Computed values

## orthorhombic Sr2Mn4Si3Ge [Amm2]
optB86b-vdW results
density of states N(E) averaged over approximately EF ± 0.4 eV: 0.884 states/eV per atom
spin polarization around the Fermi energy: -15.67 %

## hexagonal W2MoCrN4 [P-6m2]
MGGAC results
density of states N(E) averaged over approximately EF ± 0.4 eV: 0.554 states/eV per atom